Computed values

rev-vdW-DF2 gives Al(CH<sub>3</sub>)<sub>2</sub>I* → Al(CH<sub>3</sub>)I* + CH<sub>3</sub>* on Al-terminated Al<sub>3</sub>Ta(110) (remark: this method missed its lab check; no saddle was found on the path; the top lies below the separated reactants or products) a barrier along the proposed path, relative to the adsorbed reactant of 0.02 eV and a highest energy on the proposed pathway, relative to the vapor-phase reactant of -1.59 eV.

optB88-vdW//rev-vdW-DF2 predicts that the reaction SiH4* → SiH3* + H* on Mo(110) (remark: the same calculation in rev-vdW-DF2 missed its lab check; it probably has a faster way to split; no saddle was found on the path) has a barrier along the proposed path, relative to the adsorbed reactant of 0.00 eV and a highest energy on the proposed pathway, relative to the vapor-phase reactant of -2.26 eV.

r2SCAN+rVV10//rev-vdW-DF2 predicts that the dissociation of adsorbed SiFI2 into adsorbed SiI2 and F on the Ni/Si-terminated NiSi(111) surface (remark: the same calculation in rev-vdW-DF2 missed its lab check; no saddle was found on the path) has a barrier along the proposed path, relative to the adsorbed reactant of 0.53 eV.

RPBE//rev-vdW-DF2 predicts that the reaction SiHBr2* → SiHBr* + Br* on Si-terminated tetragonal WSi2(112) (remark: no saddle, as the path falls straight to the products) has a barrier along the proposed path, relative to the adsorbed reactant of 0.17 eV.

r2SCAN+rVV10//rev-vdW-DF2 gives cyclo[CH(SiH<sub>2</sub>)CHCHCHCH]* dissociation to (Cp)* and SiH<sub>2</sub>* over the Si-terminated hexagonal MoSi<sub>2</sub>(10-11) surface (remark: the same calculation in rev-vdW-DF2 missed its lab check; no saddle was found on the path) a barrier along the proposed path, relative to the adsorbed reactant of 0.95 eV.

RPBE//rev-vdW-DF2 gives the bond-breaking step that turns adsorbed AlHI into adsorbed AlI plus hydrogen adatom on Al/Sc-terminated Al<sub>3</sub>Sc(111) (remark: no saddle, as the path falls straight to the products) a barrier along the proposed path, relative to the adsorbed reactant of 0.38 eV.

r2SCAN+rVV10//rev-vdW-DF2 gives the surface reaction Al(CH<sub>3</sub>CH(CH<sub>2</sub>)CH<sub>3</sub>)3Cl(ads) → Al(CH<sub>3</sub>CH(CH<sub>2</sub>)CH<sub>3</sub>)3(ads) + Cl(ads) on θ-CuAl<sub>2</sub>(001) with Al termination (remark: the same calculation in rev-vdW-DF2 missed its lab check; no saddle was found on the path) a barrier along the proposed path, relative to the adsorbed reactant of 0.51 eV.

RPBE//rev-vdW-DF2 predicts that SiClI<sub>2</sub>(ads) → SiI<sub>2</sub>(ads) + Cl(ads) on C54-TiSi<sub>2</sub>(131) (Si/Ti termination, a < b < c) (remark: no saddle, and the path may rise further) has a barrier along the proposed path, relative to the adsorbed reactant of 0.05 eV.